1. IrFeNb (space group Imma): r²SCAN shear modulus μ 112 GPa, modulus of elasticity in tension 292 GPa, ν 0.30, crystal density 12.7 g/cc, bulk modulus B 238 GPa, universal anisotropy index (5G_V/GR + KV/KR − 6) 0.22
2. Al7Ag2 (space group P-31m): r²SCAN shear modulus μ 37.9 GPa, modulus of elasticity in tension 100 GPa, ν 0.33, crystal density 4.59 g/cc, bulk modulus B 96.2 GPa, universal anisotropy index (5G_V/GR + KV/KR − 6) 0.64
3. C14H26Mo2N3NaO17 (space group P1): r2SCAN+U+rVV10 shear modulus μ 9.5 GPa, modulus of elasticity in tension 24.7 GPa, ν 0.30, crystal density 2.14 g/cc, bulk modulus B 20.1 GPa, universal anisotropy index (5G_V/GR + KV/KR − 6) 1.1
4. K4H5PO16S3 (space group P1): r²SCAN shear modulus μ 13.8 GPa, modulus of elasticity in tension 35.2 GPa, ν 0.28, crystal density 2.34 g/cc, bulk modulus B 25.2 GPa, universal anisotropy index (5G_V/GR + KV/KR − 6) 1.1
5. Fe2BaS3 (space group Pm): r²SCAN shear modulus μ 19.9 GPa, modulus of elasticity in tension 51.4 GPa, ν 0.29, crystal density 4.25 g/cc, bulk modulus B 38.1 GPa, universal anisotropy index (5G_V/GR + KV/KR − 6) 0.60
6. CaNi2Si (space group R-3m): r²SCAN shear modulus μ 41.4 GPa, modulus of elasticity in tension 108 GPa, ν 0.30, crystal density 4.58 g/cc, bulk modulus B 85.4 GPa, universal anisotropy index (5G_V/GR + KV/KR − 6) 2.6
7. LaCuMnSe3 (space group P21/m): r²SCAN shear modulus μ 29.3 GPa, modulus of elasticity in tension 75.4 GPa, ν 0.29, crystal density 6.01 g/cc, bulk modulus B 56.8 GPa, universal anisotropy index (5G_V/GR + KV/KR − 6) 0.45
8. AgFeO2 (silver ferrite) (space group C2/c): r2SCAN+U shear modulus μ 43.5 GPa, modulus of elasticity in tension 119 GPa, ν 0.36, crystal density 6.60 g/cc, bulk modulus B 144 GPa, universal anisotropy index (5G_V/GR + KV/KR − 6) 4.2 [experiment: AgFeO2 (delafossite, R-3m): density = 6.39 g/cm³ (single crystal, Berman balance in toluene)]
9. SbI3Br2Cl6 (space group P-1): r2SCAN+rVV10 shear modulus μ 5.8 GPa, modulus of elasticity in tension 14.9 GPa, ν 0.27, crystal density 3.70 g/cc, bulk modulus B 9.5 GPa, universal anisotropy index (5G_V/GR + KV/KR − 6) 2.5
10. CrTlS2 (space group R3m): r²SCAN shear modulus μ 32.0 GPa, modulus of elasticity in tension 82.4 GPa, ν 0.29, crystal density 6.42 g/cc, bulk modulus B 64.0 GPa, universal anisotropy index (5G_V/GR + KV/KR − 6) 0.31
11. Ca2SrF6 (space group I4/mmm): r²SCAN shear modulus μ 39.9 GPa, modulus of elasticity in tension 103 GPa, ν 0.29, crystal density 3.63 g/cc, bulk modulus B 83.8 GPa, universal anisotropy index (5G_V/GR + KV/KR − 6) 0.28
12. cubic Laves phase erbium dialuminide: r²SCAN shear modulus μ 70.0 GPa, modulus of elasticity in tension 166 GPa, ν 0.19, crystal density 6.24 g/cc, bulk modulus B 89.2 GPa, universal anisotropy index (5G_V/GR + KV/KR − 6) 0.06 [experiment: density = 6.203 g/cm³ (X-ray density)]
13. Au4Sn3Sb (space group I4/mmm): r²SCAN shear modulus μ 16.1 GPa, modulus of elasticity in tension 45.5 GPa, ν 0.41, crystal density 11.4 g/cc, bulk modulus B 84.8 GPa, universal anisotropy index (5G_V/GR + KV/KR − 6) 14
14. VSrTeO6 (space group P-31c): r²SCAN shear modulus μ 44.9 GPa, modulus of elasticity in tension 118 GPa, ν 0.31, crystal density 4.87 g/cc, bulk modulus B 92.4 GPa, universal anisotropy index (5G_V/GR + KV/KR − 6) 1.6
15. Nb3Sb2S6 (space group P63/mcm): r²SCAN shear modulus μ 28.7 GPa, modulus of elasticity in tension 76.0 GPa, ν 0.32, crystal density 4.85 g/cc, bulk modulus B 72.1 GPa, universal anisotropy index (5G_V/GR + KV/KR − 6) 4.7
16. CuSc2Si2 (space group C2/m): r²SCAN shear modulus μ 74.9 GPa, modulus of elasticity in tension 184 GPa, ν 0.23, crystal density 4.21 g/cc, bulk modulus B 114 GPa, universal anisotropy index (5G_V/GR + KV/KR − 6) 0.09
17. AlZn2Cu6 (space group C2/m): r²SCAN shear modulus μ 41.7 GPa, modulus of elasticity in tension 114 GPa, ν 0.37, crystal density 8.15 g/cc, bulk modulus B 143 GPa, universal anisotropy index (5G_V/GR + KV/KR − 6) 7.4
18. Sn4AgPt3Y2 (space group P-4m2): r²SCAN shear modulus μ 19.4 GPa, modulus of elasticity in tension 55.0 GPa, ν 0.42, crystal density 10.2 g/cc, bulk modulus B 108 GPa, universal anisotropy index (5G_V/GR + KV/KR − 6) 0.54
19. Sn2CrBa3O9 (space group C2/m): r2SCAN+U shear modulus μ 106 GPa, modulus of elasticity in tension 261 GPa, ν 0.23, crystal density 6.98 g/cc, bulk modulus B 162 GPa, universal anisotropy index (5G_V/GR + KV/KR − 6) 0.02
20. Zr5Al2C3 (space group R-3m): r²SCAN shear modulus μ 107 GPa, modulus of elasticity in tension 256 GPa, ν 0.20, crystal density 5.48 g/cc, bulk modulus B 141 GPa, universal anisotropy index (5G_V/GR + KV/KR − 6) 0.04
21. Hf4RhGa (space group I422): r²SCAN shear modulus μ 49.2 GPa, modulus of elasticity in tension 132 GPa, ν 0.34, crystal density 12.7 g/cc, bulk modulus B 138 GPa, universal anisotropy index (5G_V/GR + KV/KR − 6) 0.21
22. SrMnRuAs2 (space group I-4m2): r²SCAN shear modulus μ 33.6 GPa, modulus of elasticity in tension 87.6 GPa, ν 0.30, crystal density 6.52 g/cc, bulk modulus B 72.2 GPa, universal anisotropy index (5G_V/GR + KV/KR − 6) 0.52
23. ZnMg2Sr (space group Cmcm): r²SCAN shear modulus μ 15.7 GPa, modulus of elasticity in tension 40.3 GPa, ν 0.28, crystal density 3.13 g/cc, bulk modulus B 30.1 GPa, universal anisotropy index (5G_V/GR + KV/KR − 6) 4.1
24. PtNi3 (space group Pnma): r²SCAN shear modulus μ 89.2 GPa, modulus of elasticity in tension 235 GPa, ν 0.31, crystal density 12.8 g/cc, bulk modulus B 210 GPa, universal anisotropy index (5G_V/GR + KV/KR − 6) 0.14